DFT results

Zn₄FeZr [F-43m], neutral Zr-site vacancy, 24-atom supercell, referenced to the pure elements by optB88-vdW (remark: doubtful: it includes the strain energy of another functional's geometry) -> formation energy E_f 2.34 eV
SnAg₅Se₆ [C2/m], neutral Ag-site vacancy (site 1 of 3), 36-atom supercell, referenced to the pure elements by PET-OMAD-S (machine-learned potential) -> formation energy E_f 0.41 eV
Ag2TcI6 [R-3], neutral Ag vacancy, 36-atom cell, from the pure elements by r²SCAN+SOC (remark: doubtful: it includes the strain energy of another functional's geometry) -> formation energy E_f 0.35 eV
SnCdPb₂Se₄ [P2/m], neutral Sn-on-Cd antisite, 32-atom supercell, referenced to the pure elements by DFT (LDA) -> formation energy E_f 0.06 eV
Cd₆S₅Se [R3], neutral S self-interstitial, 24-atom supercell, referenced to the pure elements by DFT-r2SCAN -> formation energy E_f 1.36 eV
CuSc₃O [Cmcm], neutral Cu-site vacancy, 30-atom supercell, referenced to the pure elements by MACE-MPA-0 (machine-learned potential) -> formation energy E_f 1.11 eV
Hf3TiS2Se6 [C2/m], neutral Hf vacancy (next to 4 S and 2 Se), 36-atom cell, from the pure elements by r²SCAN+rVV10 (remark: doubtful: it includes the strain energy of another functional's geometry) -> formation energy E_f 8.43 eV
ZnMgGe₃O₈ [Cm], neutral H interstitial, 26-atom supercell, referenced to the pure elements by DFT (LDA) (remark: doubtful: it includes the strain energy of another functional's geometry) -> formation energy E_f 1.15 eV
GaFe₆Ge [P-6m2], neutral Fe-site vacancy (site 1 of 2), 24-atom supercell, referenced to the pure elements by MACE-MPA-0 (machine-learned potential) -> formation energy E_f 1.04 eV
GaY₆Te₅ [C2/m], neutral Te-site vacancy (site 2 of 3), 36-atom supercell, referenced to the pure elements by DFT-r2SCAN -> formation energy E_f 4.11 eV
AlFe₃Y₂ [R-3m], neutral O interstitial, 24-atom supercell, referenced to the pure elements by DFT-PBEsol -> formation energy E_f -3.32 eV
VS₂N₃Br₂ [P-1], neutral S-on-N antisite (site 2 of 3), 32-atom supercell, referenced to the pure elements by DFT-r2SCAN (remark: doubtful: it includes the strain energy of another functional's geometry) -> formation energy E_f 0.08 eV
AlGa₃InN₅ [R3m], neutral In-on-Ga antisite (site 3 of 3), 40-atom supercell, referenced to the pure elements by DFT-PBEsol -> formation energy E_f 1.53 eV
In₃La₉C₂ [P-3m1], neutral In-site vacancy (site 2 of 2), 28-atom supercell, referenced to the pure elements by DFT-PBEsol -> formation energy E_f 2.64 eV
ordered W₀.₅Mo₁.₅C [P2], neutral Mo self-interstitial, 24-atom supercell, referenced to the pure elements by DFT-r2SCAN (remark: doubtful) -> formation energy E_f 6.29 eV
InSbSTe₂ [P1], neutral Sb-on-S antisite (6-fold site), 30-atom supercell, referenced to the pure elements by DFT (LDA) (remark: doubtful: it includes the strain energy of another functional's geometry) -> formation energy E_f 1.23 eV
ZrHfSSe₃ [P-3m1], neutral S-on-Se antisite (site 3 of 3), 48-atom supercell, referenced to the pure elements by rVV10 -> formation energy E_f -0.60 eV
TlSbSe₂ [P1], neutral Se-site vacancy (site 3 of 4), 32-atom supercell, referenced to the pure elements by DFT (LDA) (remark: doubtful: it includes the strain energy of another functional's geometry) -> formation energy E_f 1.50 eV
Fe2Pd [Fd-3m], neutral Pd-on-Fe antisite, 24-atom cell, Pd-rich by rMS-RPBEl (remark: doubtful: it includes the strain energy of another functional's geometry) -> formation energy E_f 0.15 eV
Zr₃C₂Sn [P6₃/mmc], neutral C-site vacancy, 36-atom supercell, referenced to the pure elements by r²SCAN+SOC (remark: doubtful: it includes the strain energy of another functional's geometry) -> formation energy E_f 3.02 eV
RhAg7 [Fm-3m], neutral Ag-on-Rh antisite, 32-atom cell, Ag-rich by DFT-r2SCAN -> formation energy E_f -0.08 eV
Mo2RhPt [P4/mmm], neutral Rh-on-Mo antisite, 32-atom cell, from the pure elements by DFT-HSE06 (remark: doubtful: it includes the strain energy of another functional's geometry) -> formation energy E_f 0.31 eV
Al₅Ga₂PAs₆ [Cm], neutral P-on-Ga antisite (next to 3 As and 1 P), 28-atom supercell, referenced to the pure elements by OFR2 (remark: doubtful: it includes the strain energy of another functional's geometry) -> formation energy E_f 2.53 eV
Cd2In2O5 [R3m], neutral O vacancy (site 4 of 5), 36-atom cell, from the pure elements by DFT-HSE06 (remark: doubtful: it includes the strain energy of another functional's geometry) -> formation energy E_f 2.68 eV
ZnHgCd₂S₄ [P1], neutral S-site vacancy (next to 1 Cd, 2 Hg and 1 Zn), 32-atom supercell, referenced to the pure elements by SevenNet-l3i5 (machine-learned potential) -> formation energy E_f 1.80 eV
Y₂SbTe [R-3m], neutral Te-on-Sb antisite, 28-atom supercell, referenced to the pure elements by DFT-PBEsol -> formation energy E_f -0.31 eV
AcScO3 [R-3c], neutral Ac vacancy, 40-atom cell, from the pure elements by DFT-HSE06 (remark: doubtful: it includes the strain energy of another functional's geometry) -> formation energy E_f 14.31 eV
ordered Sc₀.₆₂₅Al₀.₃₇₅N [P4mm], neutral Al-site vacancy (site 2 of 2), 32-atom supercell, referenced to the pure elements by DFT-PBEsol (remark: doubtful) -> formation energy E_f 7.47 eV
SrY3Zn4 [P4/mmm], neutral H interstitial, 32-atom cell, from the pure elements by PET-OMAD-S (machine-learned potential) -> formation energy E_f -0.47 eV
CuSc₆Te₂ [P-62m], neutral Te-site vacancy, 27-atom supercell, referenced to the pure elements by PET-OMAD-S (machine-learned potential) -> formation energy E_f 4.18 eV
SnMgSb [P1], neutral Mg-on-Sn antisite (site 2 of 2), 24-atom supercell, referenced to the pure elements by DFT-HSE06 (remark: doubtful: it includes the strain energy of another functional's geometry) -> formation energy E_f 0.47 eV
Sc₈As₃Te₄S [R-3m], neutral H interstitial, 32-atom supercell, referenced to the pure elements by r²SCAN+SOC -> formation energy E_f 0.51 eV